* Co₅Al₄Ge (R3̄m, no. 166): r²SCAN volume 11.5 Å³ per atom
* Li₂(OH)I (Pnma, no. 62): HSE06+D3 frequency of the highest optical mode at Γ calculated with the HSE06 hybrid functional, neglecting LO–TO splitting 3733 cm^-1, fraction of the total IR intensity in the strongest line (HSE06) 26 %, IR intensity of the strongest mode (HSE06) 530 km/mol per formula unit, HSE06 total integrated infrared absorption intensity per unit volume 23.19 km/mol per Å³, ν (strongest IR line, HSE06) 3731 cm^-1
* Mg₃ZnO₄ (Cm, no. 8): r²SCAN r2SCAN-BTE phonon thermal conductivity at 300 K, maximised over all directions 41.40 W/m·K
* MgHg3Se4 (P-43m): r2SCAN+rVV10 bulk modulus B 52 GPa
* CdAsP (I2₁2₁2₁, no. 24), temperature: 300, mass of: Cd, mass: 48.0: Boltzmann equation in the hybrid HSE06, with Cd's mass set to 48 relative coherence contribution to the lattice thermal conductivity at 300 K (BTE, HSE06, mass of one element modified) 1.75 %, 4ph share of the total scattering rate of heat-carrying phonons at 300 K (HSE06 phonon BTE, mass substitution on one element) 7.1 %, Λ50% of κL accumulation (300 K, BTE, HSE06, one element's mass changed) 54.1 nm, HSE06 phonon BTE thermal conductivity in the a direction at 300 K with a modified mass for one atomic species 9.41 W/m·K, κph,b (300 K, HSE06 BTE, modified mass for one atomic species) 4.70 W/m·K, c-axis κL at 300 K (HSE06, phonon BTE, one element's mass modified) 5.44 W/m·K
* BaCdS2 (Pnma): a model fitted to full electron-phonon transport (PBEsol, on bands fitted to HSE06's) n-type PF_max (averaged over directions, model fitted to full electron-phonon matrix elements) 1.8 μW/(cm K²)
* HfW₇ (Im3̄m, no. 229): the Boltzmann equation for a metal (on r2SCAN's electron-phonon coupling, with PBEsol's spin-orbit correction) conduction-electron mean free path at 300 K calculated with r2SCAN plus any correction for spin-orbit interaction 23.0 nm, phonon contribution to the electrical resistivity at 300 K 6.11 μΩ·cm, 300 K resistivity of 8-nm-wide square nanowires from r2SCAN, corrected for spin-orbit interaction where applicable 25.8 μΩ·cm, Drude relaxation time at 300 K (r2SCAN, with any spin-orbit correction) 24.3 fs, resistivity along the most resistive direction divided by that along the least resistive (r²SCAN, any spin-orbit correction included) 1.00, ρph(300 K) along the best-conducting direction (r2SCAN, SOC-corrected where applicable) 6.11 μΩ·cm
* CaZn₃Te₄ (I4̄2m, no. 121): HSE formation energy per atom -0.81 eV atom⁻¹
* CdV₂O₆ (cadmium metavanadate) (Pbcn, no. 60): r²SCAN formation energy per atom -2.28 eV atom⁻¹
* Co7Pt3 (C2/m): phonons alone in PBEsol, with the spins held in order, at 300 K phonon-limited electron mean free path at 300 K 31.0 nm, phonon contribution to the electrical resistivity at 300 K 5.45 μΩ·cm
* Co₃Al₂Si (P3̄m1, no. 164): r²SCAN magnetic moment 0.24 μB per atom
* Ti₃Cu₂ (P4/nmm, no. 129): r²SCAN bulk modulus B 137 GPa